Simulation summary

r²SCAN+rVV10 gives HgZn4Se5 (space group I-4) a heat of formation of -0.70 eV per atom.